crystal, case, theory, remark, result
hydroxylated (101) face of α-cristobalite (SiO₂) bearing 4.9 Q³ silanols per nm², "etch step (*O)3SiF + COF2(g) → (*O)2SiF2 + *OCOF (COF2 breaking the Si-O back bond), simulation cell of 1.63 nm²", HSE06-D3(BJ)//r2SCAN+rVV10 with a ωB97M-V cluster correction, not checked against measurements, adsorption energy before reaction (negative if bound) -0.42 eV; reaction energy (from the separated reactants to the product) 0.08 eV
"AlN(101̄0) with NH₂ on every surface Al and H on every surface N, one per atom", "reaction N-H* + AlMe2(OiPr) → N-AlMe(OiPr)* + CH4 (first ligand exchange), A = 0.93 nm² per surface cell", HSE06-D3(BJ)//r2SCAN+rVV10, not checked against measurements, "adsorption energy before reaction (negative if bound) -1.85 eV; reaction energy (from the separated reactants to the separated products, at the best site found) -3.07 eV"
Cl-covered Si(001)-2×1, "reaction SiH3(g) + Cl* → SiH3Cl(g) (abstraction by a radical) at a surface Ge atom next to Ge, 2.36 nm² cell", HSE06-D3(BJ)//r2SCAN+rVV10, not checked against measurements, "adsorption energy before reaction (negative if bound) -0.19 eV; reaction energy (from the separated reactants to the separated products) -1.01 eV; reaction energy (from the separated reactants to the adsorbed products, before desorption) -1.35 eV; desorption energy of the gaseous product 0.33 eV"
clean rutile-type SnO₂(110), "etch step CH3Cl(g) → CH3 (on 1 O) + Cl (on 1 Sn) (CH3Cl breaking its C-Cl bond), simulation cell of 1.29 nm²", HSE06-D3(BJ)//r2SCAN+rVV10, not checked against measurements; sensitive to the slab's thickness, adsorption energy before reaction (negative if bound) -0.98 eV; reaction energy (from the separated reactants to the product) -2.23 eV